Computed values

InPdSr (#189), (10$\bar{1}$0) surface plane, d$_{slab}$ = 6.5 Å by DFT-HSE06 -> theoretical E$_{g}$ 0.0 eV